Computed values

| Compound | Symmetry | System | Method | Remark | Result |
|---|---|---|---|---|---|
| Hf5CP2N2 | Cm, #8 | - | DFT (r2SCAN) | - | mean interatomic distance between nitrogen and its 6 nearest neighbouring atoms 2.388 Å; mean interatomic distance between phosphorus and its 6 nearest neighbouring atoms 2.526 Å |
| Sn2Cu3Ag3 | Pm, #6 | Ni_Ag (site 2 of 3), 16.7% Ni doping | DFT (r2SCAN) | - | DOS within ~0.4 eV of E_F 0.276 states/eV per atom |
| (1 0 0) Si4C surface | I-4m2, #119 | 7.0 Å thick | DFT (PBEsol) | - | DOS within ~0.2 eV of E_F 0.192 states/eV per atom |
| (0001) AlP surface | R-3m, #166 | 19.7 Å thick | hybrid DFT (HSE06) | - | workfunction 4.52 eV |
| (0 1 0) PdBa2O3 surface | Immm, #71 | 8.3 Å thick | DFT (PBE) | - | average nearest-neighbor distance ⟨d_NN⟩ 2.247 Å; slab thickness between the outermost nuclei 6.651 Å; separation of the closest pair of atoms 2.010 Å |
| Ag2TlI3 | Cmcm, #63 | Se_I (2-fold site), 1 of 12 replaced | PW91 | doubtful: it includes the strain energy of another functional's geometry | energy of substitution 1.63 eV |
| ordered Ta0.5Nb0.5N | P31m, #157 | neutral Vac_Nb (6-fold site), 36-atom host supercell, chemical potentials taken from the elemental phases | DFT (PBE) | - | E_form 3.84 eV |
| (1 1 0) Al2YN3 surface | Cmc21, #36 | 10.0 Å thick | DFT (PBEsol) | - | average nearest-neighbor distance ⟨d_NN⟩ 1.922 Å; slab thickness between the outermost nuclei 8.431 Å; separation of the closest pair of atoms 1.811 Å |